Simulation summary

formula & symmetry & system & functional & remark & result \\
\hline
amorphous InGaZnO_x (In/Ga/Zn molar ratio 2/1/3) & - & O atom (bonded to 2 In and 1 Ga; 2.83 Å from the defect) at an O vacancy holding two H (charge +2; as one H on metal and a hydroxyl; the missing O was bonded to 1 In and 3 Zn; nearest metals Zn at 1.7 Å, Zn at 2.2 Å, Zn at 2.2 Å, In at 2.5 Å and Zn at 3.0 Å) & r2SCAN & such values missed their lab check; a learned potential made the glass & nuclear quadrupole coupling constant C_Q of ¹⁷O 2.99 MHz; η (EFG) 0.69 \\
oxygen vacancy near the a-SiO2/β-Ga2O3(-201) interface & - & 1.4 Å into the amorphous SiO2 from interface 1, at a site bonded to 2 Si, Fermi level at the VBM of β-Ga2O3, against O2 molecules & HSE06 & one site in one model; not checked against measurements & ΔHf (q = +1) 3.27 eV; ΔHf (q = 0) 5.80 eV \\
amorphous InGaZnO_x (In/Ga/Zn molar ratio 1/3/2) & - & O atom (of a hydroxyl; neighbours Zn at 1.94 Å (which has 4 O), Zn at 1.98 Å (4 O), Zn at 2.16 Å (4 O); H at 0.998 Å; 1.0 Å from the defect) at interstitial H (charge +1; as a hydroxyl; nearest metals Zn at 2.2 Å, Zn at 2.4 Å, Ga at 2.4 Å, Zn at 2.5 Å and Zn at 2.5 Å) & r2SCAN & not checked against measurements; a learned potential made the glass; without the cell's charged background, about 0.2 eV higher per unit of positive charge; with the core hole its sign may differ & initial-state O 1s core-level binding energy shift relative to the O average in the defect-free film 0.69 eV; change in the atom's initial-state O 1s binding energy on introducing the defect 1.12 eV \\
rhombohedral indium gallium zinc oxide & No. 160 & Sn replacing Zn, ordered model, q = +2, n_def = 1×10²⁰ cm⁻³, T = 300 K, BTE-RTA without phonon-carrier scattering & PBEsol (partly with r2SCAN force constants) + T-matrix and Boltzmann transport & the same calculation in r2SCAN missed its lab check on dopants that give free carriers; the defect's scattering is probably a little low; the real, disordered material conducts heat much less well & phonon frequency at 50% thermal conductivity accumulation 1.5 THz; phonon mean free path Λ corresponding to a normalized cumulative thermal conductivity of 50% 230 nm \\
slab model of the orthorhombic Pca21 HfO2 (001) surface (free-standing, 6 cation layers) & - & polar axis along c, uptake of 2 HCl per face per 26 Å² cell, face polarity as cut & PBEsol on r2SCAN+rVV10 geometries & not checked against measurements; the film left that phase as it relaxed, and what it became depends on the search & surface excess energy per unit area relative to the parent crystal and gaseous HCl at 0 K, averaged over both sides -0.143 J/m^2; energy above the monoclinic bulk (space group P21/c), with HCl referenced to the free molecule at 0 K 21.0 meV per cation \\
SiCl4 on amorphous SiO2 with 4.1 Si-CH3 groups/nm² & - & adsorbed as the whole molecule, 0.69 per square nanometre & ωB97M-V//r2SCAN+rVV10 & not checked against measurements; one small patch, and a learned potential made the glass; at best metastable, as a reacted form is lower in r2SCAN+rVV10 & adsorbate binding energy Eb (more negative = stronger binding) -0.46 eV \\
C2H2* dissociation to 2 CH* on the Al/Sc termination of Al3Sc(111) & - & - & rev-vdW-DF2 & - & carbon–carbon distance in the transition structure (bond being broken) 2.39 angstrom; transition-state imaginary-mode wavenumber with immobile slab atoms, sign dropped 398 cm^-1; net Bader charge of the adsorbate at the transition state -3.08 e; zero-point energy correction to the forward activation energy -0.10 eV \\
cubic metallic rhodium & No. 225 & unsupported (110) film with a thickness of 0.67 nm, made, slab of 5 atomic layers, ordered F adlayer (9.8 atoms/nm²) on the top surface & RPBE on rescaled r2SCAN geometries & functionals differ widely on its moments & largest atomic moment, m_max 0.00 Bohr magnetons \\
Cl substituting for one Ru atom 3.9 Å beneath the stepped Ru(10-15) surface & - & - & rev-vdW-DF2 & this method missed its lab check on pure metals & reaction energy for substituting Cl for Ru, consuming HCl(g) and yielding ½ H2(g) and Ru(s) 4.19 eV \\
ferroelectric LN & No. 161 & Ce replacing Li, under the most favourable growth conditions for the dopant, Δμ_Ce = -4.56 eV and Δμ_Li = -1.75 eV relative to the elemental phases & r2SCAN with HSE06 band edges & the defect may not keep this charge in a larger cell; an unsure finite-size correction; not checked against measurements & energy of formation for net charge +4 with the electron chemical potential at the VBM -9.33 eV \\
gaseous AlCl3(NH3) & - & name: amminetrichloroaluminium & ωB97X-D3(BJ) & - & Hirshfeld atomic charge of Al 0.40 e; Hirshfeld net atomic charge on each chlorine -0.25 e; net Hirshfeld charge on coordinated NH₃ 0.35 e \\
Cu_3/1T-SnS2 (monolayer) & - & before reaction with the surface & r2SCAN+rVV10 & this method missed its lab check; a much lower form may have been missed; rests on an intact structure that is metastable against reacting with the surface & energy of the heaped or upright form less the flat-lying form -0.27 eV \\
polar orthorhombic (Pca21) HfO2 with Ti on 12.5% of the cation sites & - & biaxially strained (-2%) (001) film, one Hf28Ti4O64 special quasi-random supercell, monodomain state, direction 1 the long axis and direction 3 the polar axis, with P measured from fluorite & LDA & not checked against measurements & elastic stiffness coefficient c44 (Voigt notation) 95 GPa; elastic stiffness coefficient c55 (Voigt notation) 108 GPa; elastic stiffness coefficient c66 (Voigt notation) 158 GPa \\
SiH(SiH3)2–Cl + HF reaction in water (Si–Cl cleavage, cluster model of Si following a halogen etch) & - & extra explicit waters: 3, etchant: 1 M, mechanism: associative & ωB97M-V/SMD//B3LYP-D4 & this method missed its lab check & gas-phase electronic energy component of the Gibbs free energy of activation at 25 °C 0.6 kJ/mol; continuum solvation component of the Gibbs free energy barrier at 25 °C -16.2 kJ/mol; zero-point energy contribution to the Gibbs free energy of activation at 25 °C -0.3 kJ/mol; thermal enthalpy term in the activation free energy at 25 °C 2.0 kJ/mol; contribution of the entropy of activation to ΔG‡ at 25 °C (−TΔS‡) 46.6 kJ/mol \\
gas-phase dissociative ionization e⁻ + Ir(thd)(CO) → Ir(thd) + CO⁺ + 2 e⁻ & - & thd: 2,2,6,6-tetramethyl-3,5-heptanedionato & ωB97M-V//ωB97X-D3(BJ) & not checked against measurements & minimum energy thermochemically required for the reaction at 0 K 17.13 eV \\
Si(111), with one H on each top Si atom & - & ordered monolayer of the alkene C6H12 (Si-H* + R-CH=CH2 → Si-CH2CH2R*, R = butyl), 5.21 molecules per nm², 2 per cell & BEEF-vdW on rev-vdW-DF2 geometries & not checked against measurements & reaction energy per molecule relative to the uncoated surface and gas-phase molecules (negative = favorable) -0.91 eV \\
cubic molybdenum & No. 229 & Ni_Mo at the 1/2⟨111⟩ edge dislocation, b = 1/2⟨111⟩, line direction ⟨112⟩, slip plane (110), defect spacing of 7.7 Å along the line & PBEsol & the same calculation in r2SCAN missed its lab check in other metals & segregation energy to the dislocation, sign chosen so that positive means attraction 1.49 eV \\
asymmetric 38.8° grain boundary (-8 -11 10)/(16 -5 -2) (Σ95) in fcc Ir & - & - & PBEsol & not checked against measurements & grain-boundary energy γGB 2.1 J/m^2 \\
gas-phase reaction MoOCl4 + Si(OH)2(OSiH3)2 → MoO(OSi(OH)(OSiH3)2)Cl3 + HCl & - & second reactant: a molecular model of a geminal silanol; surface modeled: silica & ωB97M-V//ωB97X-D3(BJ) & - & Eckart κ(T) for the highest transition state at T = 100 °C 1.4; Eckart κ(T) for the highest transition state at T = 200 °C 1.2; Eckart κ(T) for the highest transition state at T = 300 °C 1.2; Eckart κ(T) for the highest transition state at T = 400 °C 1.1 \\
gas-phase dissociative ionization e⁻ + Ti(OMe)3(SMe) → Ti(OMe)3 + SMe⁺ + 2 e⁻ & - & - & PBE0-D3(BJ)//ωB97X-D3(BJ) & not checked against measurements & minimum energy thermochemically required for the reaction at 0 K 11.93 eV \\
bare (0001)-oriented α-Al2O3 substrate & - & ordered monolayer of the amine C6H7N (R-NH2 → RNH2*, R = phenyl), molecular coverage 2.56 nm⁻², 1 per periodic cell & rev-vdW-DF2 & this kind of calculation missed its lab check; such changes were mostly too negative & work function shift relative to the uncoated surface, from the vacuum potential step in the absence of band bending -1.24 eV \\
initial complex formed between WCl5 and N2H4 in the gas phase before protolytic cleavage to W(NH2NH)Cl4 and HCl & - & spin doublet & ωB97X-D3(BJ) & - & d(H–Cl) for the bond formed by the reaction 2.54 angstrom; H-Cl MBO (bond formed on reaction) 0.03 \\
N_Si in PtSi(011) (Si termination, depth 1.9 Å) & - & indexed with b < a < c, N off-site after relaxation & r2SCAN+rVV10 on rescaled rev-vdW-DF2 geometries & the same calculation in rev-vdW-DF2 missed its lab check on pure metals; metastable, as a structure with a displaced host atom lies lower; reference state: a whole plane shifted sideways, so it may depend on the slab's size & energy change on moving the impurity to this site from an equivalent site 5.1 Å below the surface 0.07 eV \\
adsorbed RuO4 on Al-terminated RuAl(100) carrying 22.3 pre-adsorbed Ru per nm² & - & surface cell area 1.07 nm² & optB88-vdW//rev-vdW-DF2 & the same calculation in rev-vdW-DF2 missed its lab check on clean surfaces; the program warned about an electronic state; it may split as it lands; the surface itself rearranges; the layer is metastable & change in adsorbate binding energy from the clean surface (positive = weakened, negative = strengthened) -0.06 eV \\
gas-phase dissociative ionization e⁻ + AlMe2(SiCl3) → AlMe2 + SiCl3⁺ + 2 e⁻ & - & - & CCSD(T)//ωB97X-D3(BJ) & not checked against measurements & minimum energy thermochemically required for the reaction at 0 K 11.07 eV \\
beta-Ga2O3 & C2/m & vacancy of O next to a vacancy of O, on the O site with 3 Ga neighbours at a mean 1.91 Å and the O site with 3 Ga neighbours at a mean 1.87 Å, net spin 1 μB at charge +3 and 0 μB at charge +2, in a metastable form at charge +3 & HISS & one charge is never the lowest (negative U); the pair isn't bound at some charges; this method missed its lab check & charge-state transition level (3+/2+) referenced to the VBM 1.45 eV; charge-state transition level (3+/2+) under the CBM 3.94 eV \\
the aqueous reaction H3PO4 + Al(OH)2(NHAl(OH)2(H2O))(H2O) → P(O)(OH)2(OAl(OH)2(H2O)) + Al(OH)2(NH2)(H2O) & - & undissociated molecules at 1 mol/L in pure water, no explicit solvent & PBE0-D3(BJ)/SMD//B3LYP-D4 & checked against only a few measurements & reaction free energy at 25 °C -68.0 kJ/mol \\
gas-phase dissociative ionization e⁻ + TiMeCl2 → TiCl2 + CH3⁺ + 2 e⁻ & - & - & CCSD(T)//ωB97X-D3(BJ) & not checked against measurements & minimum energy thermochemically required for the reaction at 0 K 12.40 eV \\
homogeneous gas reaction in which Mo(CO)5 oxidatively adds H2O to afford MoH(OH)(CO)5 & - & - & r2SCAN-D4//ωB97X-D3(BJ) & the same calculation in ωB97M-V missed its lab check on activation energies & enthalpy of activation at 298 K (singlet pathway, from separated reactants) 94.2 kJ/mol \\
TiN(111), with a full layer of O in the places of the next N, and H on one O in three & - & reaction O-H* + HfCl4 → O-HfCl3* + HCl (first ligand exchange), 0.93 nm² surface cell & r2SCAN+rVV10 & this method missed its lab check on barriers; a higher saddle may lie on the way & energy barrier measured from the adsorbed state 0.76 eV; ETS relative to separated reactants -0.60 eV; Ea,rev (from adsorbed products) 1.00 eV; effective energy barrier including the desorption step (largest climb from any state to any later state) 0.76 eV \\
fluorine substituting for oxygen in amorphous indium zinc oxide with In:Zn = 1:5 & - & avg. over sites & DD-PBE0 & a learned potential made the glass; not checked against measurements; some of its traps are shallow in r2SCAN, and may ionise in a larger cell & charge-state transition level (+/-) under the CBM -0.62 eV \\
amorphous Si3N4 film surface with NH2 and NH site densities of 4.3 and 4.3 nm⁻², respectively & - & reaction N-H* + HfCl4 → N-HfCl3* + HCl at a full inhibitor layer of 2,2,6,6-tetramethyl-3,5-heptanedione (enol) (bound by Hthd + NH2* → C11H19O2* + NH3; 1.7 per nm²), lateral cell area 1.16 nm², under 10 Pa of gas & transition-state theory on optB88-vdW//r2SCAN+rVV10 & not checked against measurements; a higher saddle may lie on the way; its edge-sharing tetrahedra may be unusually reactive; one patch of a glass that a learned potential made; the slab has a lower form; with estimated vibrations & base-10 logarithm of the per-site net rate in s⁻¹ at 150 °C, assuming no competing reactions -28.4; base-10 logarithm of the per-site net rate in s⁻¹ at 250 °C, assuming no competing reactions -23.4; base-10 logarithm of the per-site net rate in s⁻¹ at 350 °C, assuming no competing reactions -19.9 \\